Simulation summary

Crystal & Space group & Theory & Remark & Electron effective mass [m0] \\
\hline
MgZnGe2O6 & C2/c & r²SCAN & - & 0.33 \\
FrBe$_{2}$BO$_{3}$F$_{2}$ & #155 & PBEsol & - & 0.44 \\
MgCdHg2Se4 & I-42m & r²SCAN & - & 0.07 \\
Y$_{3}$CuS$_{6}$ & #2 & r²SCAN & doubtful: the gap is so narrow that the bands may be inverted & 1.17 \\
Ba$_{3}$MgO$_{4}$ & #65 & r2SCAN+D3(BJ) & - & 0.56 \\
BaSrZrPdO$_{6}$ & #216 & HSE06 & doubtful & 0.39 \\
MgSc$_{2}$Te$_{4}$ & #166 & rVV10 & doubtful & 0.63 \\
Y2O2IBr & C2/m & rVV10 & - & 1.11 \\
MgSnPAs & #24 & r²SCAN & - & 0.13 \\
Ca$_{2}$ScNbO$_{6}$ & #225 & PBEsol & - & 0.56 \\
SrCaAsI & #160 & HSE06 & - & 0.42 \\
HgIn$_{2}$Se$_{2}$ & #166 & mBEEF & - & 0.21 \\
ScTaO4 & C2/m & HSE06 & - & 0.91 \\
CdPb$_{3}$S$_{3}$Se & #160 & SOGGA & - & 0.58 \\
RbCsCaH4 & I4mm & PBEsol & - & 0.73 \\
Al$_{2}$NP & #26 & mTASK & - & 0.27 \\
Sr$_{2}$Li$_{2}$AsPO$_{8}$ & #38 & r2SCAN+D3(BJ) & - & 0.56 \\
NaSrZnBi & #216 & PBEsol & doubtful: the gap is so narrow that the bands may be inverted & 0.20 \\
LiBSiS$_{4}$ & #82 & PBEsol & - & 0.50 \\
In$_{2}$Ga$_{2}$AlP$_{5}$ & #119 & HLE17 & - & 0.13 \\
AgZnVS$_{3}$O & #1 & PBEsol+U & - & 0.73 \\
SrNiSeO$_{6}$ & #149 & PBEsol & - & 2.00 \\
Cu$_{2}$TlAlSe$_{4}$ & #121 & HSE06 & - & 0.09 \\
Li3Lu2ScSe6 & P-31m & WC & - & 0.53 \\